DFT results

formula  case  functional  remark  surface formation energy (mean of both faces, relative to the crystal and free HF and H2O at 0 K) [J/m2]  formation energy relative to bulk monoclinic P21/c and gas-phase HF and H₂O at 0 K [meV per cation]  ΔE_rxn per O exchanged for 2 F (clean-slab reference, HF consumed, H₂O formed, negative if favored) [eV]  magnitude of the vacuum-level offset between the two faces [eV]
M-phase (P21/c) Hf₀.₅Zr₀.₅O₂ (1̄11) film with 5 layers of metal ions and vacuum on both sides  Hf and Zr alternating plane by plane, 2 surface O swapped for 2 F apiece on each side of a cell of area 44 Å²  LDA on r²SCAN+rVV10 geometries  not checked against measurements  -0.24  -64.9  -2.166  0.79